First-principles data

- inverse trirutile WV2O6: PBEsol+DMFT maximum long-time d-shell magnetic moment in the paramagnetic phase 1.908 Bohr magnetons, maximum equal-time d-shell moment 2.151 Bohr magnetons
- monoclinic Au2Cu3InSn6 intermetallic (Cm), neutral vacant Sn site (next to 4 Au and 2 Cu), supercell size: 36 atoms, reference: pure elements: DFT (PBEsol) formation energy E_f 1.28 eV
- monoclinic Cd2Hg2S3Te (Pm), neutral Cd on the Hg site (next to 3 S and 1 Te), supercell size: 32 atoms, reference: pure elements: PET-OMat-S (machine-learned potential) formation energy E_f -0.92 eV
- tetragonal Mo5Pt4 intermetallic (I4/mmm), (1 1 0)-oriented surface, film thickness 17.7 Å: DFT (PBEsol) density of states within about 0.2 eV of the Fermi energy 0.920 states/eV per atom
- orthorhombic Ti2TaMoAl8 intermetallic (Pmm2), Zn dopant on an Al site (site 3 of 8), substituted fraction x = 1/16: BEEF-vdW density of states within about 0.4 eV of the Fermi energy 0.521 states/eV per atom
- SrPdSb (strontium palladium antimonide), (11-20)-oriented slab, ~9 Å thick, indexed on the ordered crystal's axes, outermost Sb replaced by As: MS-PBEl vacuum work function 3.43 eV
- Fe2CoGe (F-43m), Ni substituting for Co, 1 in 8: r2SCAN meta-GGA density of states within about 0.4 eV of the Fermi energy 0.581 states/eV per atom, spin polarisation of the electronic states near the Fermi level -27.44 %, total magnetization of the cell 45.42 Bohr magnetons, largest local magnetic moment (spin contribution) 2.863 Bohr magnetons
- tetragonal Pb3S2Se (P4/mmm), Sb dopant on a Pb site (next to 5 S and 1 Se), substituted fraction x = 1/12: vdW-DF calculated max. energy gap near E_F 0.372 eV, calculated E_gap (HOMO-LUMO) 0.000 eV
- trigonal InSnSb (indium tin antimonide) (P3m1): r²SCAN+rVV10 (remark: doubtful) density of states within about 0.4 eV of the Fermi energy 0.457 states/eV per atom
- orthorhombic Co2Te2ClBr (Pmm2), 2D slab, 2-layer-thick film: r²SCAN+rVV10 nearest-neighbor distance averaged over all atoms 2.410 Å, thickness between the outermost atoms 12.72 Å, mean layer spacing 7.313 Å
- monoclinic TiMo2S3Se3 (Cm): PET-OMAD-S (machine-learned potential) (remark: doubtful: it includes the strain energy of another functional's geometry) heat of formation -0.92 eV atom⁻¹
- rhombohedral Sc3GaO6 (scandium gallium oxide) (R-3), Ge dopant on a Ga site (site 1 of 2), substituted fraction x = 1/4: r2SCAN meta-GGA a 8.778 Å, c-axis length 10.24 Å, average nearest-neighbor distance at the 6-coordinate dopant site 1.913 Å, volume change per atom 0.242 %
- tetragonal V3Cr2Ru intermetallic (P4/mmm), (1 0 1)-oriented surface, film thickness 5.5 Å: r²SCAN+rVV10 E_surf 3.79 J m-2
- RhP3 (Im-3), Ru substituting for Rh, 1 in 8: DFT (PBEsol) density of states within about 0.4 eV of the Fermi energy 0.120 states/eV per atom
- monoclinic ZrNbSn2Te4Se4 (Pm): r²SCAN+D3(BJ) cell volume per atom 28.9 Å3/atom
- monoclinic YBiO4 (yttrium bismuth oxide) (P2/c), (0 0 1)-oriented surface, film thickness 10.9 Å: HISS electron affinity (EA) 5.82 eV
- trigonal MgMoF6 (magnesium molybdenum fluoride) (P-31c): HSE06 hybrid DFT calculated E_gap (HOMO-LUMO) 2.220 eV, largest local magnetic moment (spin contribution) 1.295 Bohr magnetons
- monoclinic Fe2Pd8Al intermetallic (C2/m): GAM density of states within about 0.4 eV of the Fermi energy 0.698 states/eV per atom, spin polarisation of the electronic states near the Fermi level -53.97 %, largest local magnetic moment (spin contribution) 3.360 Bohr magnetons
- trigonal Ag2CrO2 (silver chromium oxide) (P-3m1), neutral vacant O site, 35-site supercell: r²SCAN+rVV10 density of states within about 0.4 eV of the Fermi energy 0.299 states/eV per atom, spin polarisation of the electronic states near the Fermi level 77.95 %, total magnetization of the cell 20.92 Bohr magnetons, largest local magnetic moment (spin contribution) 2.545 Bohr magnetons
- CdZn3Se2Te2 (P3m1): DFT-LDA (remark: doubtful: it includes the strain energy of another functional's geometry) heat of formation -0.45 eV atom⁻¹
- tetragonal Zr2Nb2CN (P4mm): DFT (PBEsol) compression modulus 195 GPa
- hexagonal Au6InSb (gold indium antimonide) (P-6m2): HSE06 hybrid DFT heat of formation -0.03 eV atom⁻¹
- trigonal Sn2NiF6 (tin nickel fluoride) (P-3), (10-10)-oriented surface, film thickness 5.1 Å: DFT (PBEsol) ionization potential 5.59 eV
- monoclinic LaNdAl2O2Se4 (Cm): DFT (PBEsol) largest local magnetic moment (spin contribution) 2.937 Bohr magnetons
- hexagonal SrAuBi intermetallic (P63mc), (11-20)-oriented surface, film thickness 7.2 Å: PET-OMat-S (machine-learned potential) E_surf 0.52 J m-2
- trigonal Nb3WCN3(11-20) surface (P3m1), film thickness 5.9 Å: HSE12s calculated E_gap 0.00 eV
- orthorhombic CsUAuSe3 (cesium uranium gold selenide) (Cmcm), (1 1 0)-oriented surface, film thickness 8.0 Å: r²SCAN+SOC largest local magnetic moment (spin contribution) 2.072 Bohr magnetons, max. abs. orbital moment on a single atom 1.122 Bohr magnetons
- HfMoZr4N6 (Pm): rev-vdW-DF2 (remark: doubtful: the average over energy may be far from the value at the Fermi level itself, and can even change the other way) density of states within about 0.4 eV of the Fermi energy 0.334 states/eV per atom
- BaCuAs (I41md), (100) surface, 4.4 Å film: PET-OMat-S+D3(BJ) (machine-learned potential) E_surf 0.87 J m-2
- rhombohedral CoCu5Al intermetallic (R3m), (11-20)-oriented surface, film thickness 6.4 Å: r2SCAN meta-GGA nearest-neighbor distance averaged over all atoms 2.438 Å, extent of the slab's atomic coordinates along the surface normal 5.740 Å, shortest interatomic contact 2.281 Å
- tetragonal VIr2 intermetallic (I41/amd): DFT (PBEsol) density of states within about 0.4 eV of the Fermi energy 0.855 states/eV per atom, spin polarisation of the electronic states near the Fermi level 4.12 %, Hill-averaged shear modulus G_H 174.6 GPa, E_VRH 445.5 GPa, C11 514.8 GPa, C12 250.0 GPa
- Hf2Ti4In2C (I4/mmm), (101) surface, 19.6 Å film: DFT-LDA density of states within about 0.2 eV of the Fermi energy 1.100 states/eV per atom